AcTiTaO6 (#163)
functional: hybrid DFT (HSE06)
calculated bandgap: 5.21 eV